Si(111) with a single hydrogen atom chemisorbed on each first-layer silicon atom, etch step (*Si)GeH(OH)2 + HCl(g) → *SiH + GeHCl(OH)2(g) (HCl breaking the last Ge-Si back bond), 1.15 nm² cell | rev-vdW-DF2//r2SCAN+rVV10 (remark: not checked against measurements) | adsorption energy ΔE_ads of the unreacted species (more negative = more strongly bound) -0.38 eV | reaction energy from separated reactants to separated products -0.22 eV | energy change on forming the adsorbed products from the separated reactants -0.46 eV | E_des of the gaseous product 0.23 eV
α-cristobalite SiO2(101) with 4.9 Q3 silanols per nm², etch step (*O)3Si(OH) + FNO(g) → (*O)3SiF + OH(NO)(g) (FNO replacing OH), 1.63 nm² cell | ωB97M-V//r2SCAN+rVV10 with a CCSD(T) cluster correction (remark: not checked against measurements) | adsorption energy E_ads prior to reaction, with negative values for exothermic adsorption -0.45 eV | reaction energy from the separated reactants to the separated products -0.49 eV | energy of the adsorbed product state with respect to the separated reactants -0.88 eV | energy to desorb the gaseous product 0.39 eV